DFT results

Q: What does r2SCAN give for Rh1 Ru3 Si4 Y2 (space group P-4m2, tetragonal)?
A: The Si 3p PDOS per atom integrated over occupied states is 2.8 and the band center ε_3p − E_F of occupied Si states is -3.69 eV.

Q: What does r2SCAN give for Y2Fe12As7 (space group P-6)?
A: The Y 4d PDOS per atom integrated over occupied states is 2.4, the band center ε_4d − E_F of occupied Y states is -3.42 eV, the Fe 3d PDOS per atom integrated over occupied states is 6.7, the band center ε_3d − E_F of occupied Fe states is -3.07 eV, the As 4s PDOS per atom integrated over occupied states is 1.6 and the band center ε_4s − E_F of occupied As states is -12.61 eV.

Q: What does r2SCAN give for W4 Y1 Zr1 (space group F-43m, cubic)?
A: The Y 4d PDOS per atom integrated over occupied states is 2.2, the band center ε_4d − E_F of occupied Y states is -1.60 eV, the Zr 4d PDOS per atom integrated over occupied states is 2.9, the band center ε_4d − E_F of occupied Zr states is -1.36 eV, the W 5d PDOS per atom integrated over occupied states is 5.0 and the band center ε_5d − E_F of occupied W states is -1.96 eV.

Q: What does r2SCAN give for Ca1 Ge2 La1 Pd1 (space group C2/m, monoclinic)?
A: The Ge 4s PDOS per atom integrated over occupied states is 1.4, the band center ε_4s − E_F of occupied Ge states is -8.29 eV, the Ge 4p PDOS per atom integrated over occupied states is 3.2 and the band center ε_4p − E_F of occupied Ge states is -2.10 eV.

Task: estimate the r2SCAN result for TbHP4O12 (space group P21/c).
Answer: Tb 5d PDOS per atom integrated over occupied states 1.1, barycentre of the filled part of the Tb 5d band referenced to the valence band edge E_v -3.36 eV, H 1s PDOS per atom integrated over occupied states 0.4, barycentre of the filled part of the H 1s band referenced to the valence band edge E_v -7.27 eV, P 3p PDOS per atom integrated over occupied states 1.1 and barycentre of the filled part of the P 3p band referenced to the valence band edge E_v -5.64 eV

Q: What does r2SCAN give for Ag1 F3 Hg1 (space group R3c, rhombohedral)?
A: The Ag 4d PDOS per atom integrated over occupied states is 9.9, the barycentre of the filled part of the Ag 4d band referenced to the valence band edge E_v is -0.83 eV, the Hg 5d PDOS per atom integrated over occupied states is 9.9, the barycentre of the filled part of the Hg 5d band referenced to the valence band edge E_v is -4.84 eV, the F 2p PDOS per atom integrated over occupied states is 5.7 and the barycentre of the filled part of the F 2p band referenced to the valence band edge E_v is -3.41 eV.

Task: estimate the r2SCAN+rVV10 result for C15H8ClN2O3Re (space group C2/m).
Answer: N 2p PDOS per atom integrated over occupied states 3.6, barycentre of the filled part of the N 2p band referenced to the valence band edge E_v -5.43 eV, H 1s PDOS per atom integrated over occupied states 0.7, barycentre of the filled part of the H 1s band referenced to the valence band edge E_v -6.15 eV, Re 5d PDOS per atom integrated over occupied states 5.7 and barycentre of the filled part of the Re 5d band referenced to the valence band edge E_v -2.27 eV

Q: What does r2SCAN give for Fe1 Ga1 Pt1 Ru1 (space group F-43m, cubic)?
A: The Fe 3d PDOS per atom integrated over occupied states is 6.4, the band center ε_3d − E_F of occupied Fe states is -4.08 eV, the Ru 4d PDOS per atom integrated over occupied states is 7.5, the band center ε_4d − E_F of occupied Ru states is -2.85 eV, the Pt 5d PDOS per atom integrated over occupied states is 9.0 and the band center ε_5d − E_F of occupied Pt states is -4.61 eV.

Q: What does r2SCAN+rVV10 give for Tl3AcSc2Te6 (space group C2/m)?
A: The Ac 5f PDOS per atom integrated over occupied states is 0.5, the barycentre of the filled part of the Ac 5f band referenced to the valence band edge E_v is -3.63 eV, the Te 5s PDOS per atom integrated over occupied states is 1.7, the barycentre of the filled part of the Te 5s band referenced to the valence band edge E_v is -11.21 eV, the Te 5p PDOS per atom integrated over occupied states is 4.5 and the barycentre of the filled part of the Te 5p band referenced to the valence band edge E_v is -2.72 eV.

Task: estimate the r2SCAN result for Ag1 Ge2 La1 Pd1 (space group I-4m2, tetragonal).
Answer: Ag 4d PDOS per atom integrated over occupied states 9.7, band center ε_4d − E_F of occupied Ag states -5.37 eV, Ge 4s PDOS per atom integrated over occupied states 1.4, band center ε_4s − E_F of occupied Ge states -8.88 eV, Ge 4p PDOS per atom integrated over occupied states 3.0 and band center ε_4p − E_F of occupied Ge states -3.00 eV

Q: What does r2SCAN give for RhCuZnGa (space group F-43m)?
A: The Rh 4d PDOS per atom integrated over occupied states is 8.6, the band center ε_4d − E_F of occupied Rh states is -2.74 eV, the Cu 3d PDOS per atom integrated over occupied states is 9.8, the band center ε_3d − E_F of occupied Cu states is -3.57 eV, the Zn 3d PDOS per atom integrated over occupied states is 10 and the band center ε_3d − E_F of occupied Zn states is -7.74 eV.

Q: What does r2SCAN+rVV10 give for C6H4CuNO2 (space group Fdd2, orthorhombic)?
A: The C 2p PDOS per atom integrated over occupied states is 2.4, the barycentre of the filled part of the C 2p band referenced to the valence band edge E_v is -6.37 eV, the O 2p PDOS per atom integrated over occupied states is 4.7 and the barycentre of the filled part of the O 2p band referenced to the valence band edge E_v is -4.88 eV.

Q: What does r2SCAN+U give for F5 Fe1 Zn1 (space group P-1, triclinic)?
A: The Zn 3d PDOS per atom integrated over occupied states is 9.9, the barycentre of the filled part of the Zn 3d band referenced to the valence band edge E_v is -3.22 eV, the Fe 3d PDOS per atom integrated over occupied states is 5.5, the barycentre of the filled part of the Fe 3d band referenced to the valence band edge E_v is -5.60 eV, the F 2p PDOS per atom integrated over occupied states is 5.7 and the barycentre of the filled part of the F 2p band referenced to the valence band edge E_v is -2.80 eV.

Task: estimate the r2SCAN result for Al1 Hf1 Mn1 (space group Imma, orthorhombic).
Answer: Hf 5d PDOS per atom integrated over occupied states 3.1, band center ε_5d − E_F of occupied Hf states -1.78 eV, Mn 3d PDOS per atom integrated over occupied states 5.6, band center ε_3d − E_F of occupied Mn states -2.83 eV, Al 3p PDOS per atom integrated over occupied states 2.6 and band center ε_3p − E_F of occupied Al states -3.16 eV

Q: What does r2SCAN give for ScFeRh2 (space group Fm-3m)?
A: The Sc 3d PDOS per atom integrated over occupied states is 1.9, the band center ε_3d − E_F of occupied Sc states is -3.13 eV, the Fe 3d PDOS per atom integrated over occupied states is 6.3, the band center ε_3d − E_F of occupied Fe states is -4.34 eV, the Rh 4d PDOS per atom integrated over occupied states is 8.4 and the band center ε_4d − E_F of occupied Rh states is -3.16 eV.

Task: estimate the r2SCAN+U result for Cd2 F9 Mn1 Rb3 (space group P-3m1, trigonal).
Answer: Rb 4p PDOS per atom integrated over occupied states 6.0, barycentre of the filled part of the Rb 4p band referenced to the valence band edge E_v -9.93 eV, Cd 4d PDOS per atom integrated over occupied states 9.9, barycentre of the filled part of the Cd 4d band referenced to the valence band edge E_v -7.12 eV, Mn 3d PDOS per atom integrated over occupied states 5.1 and barycentre of the filled part of the Mn 3d band referenced to the valence band edge E_v -1.81 eV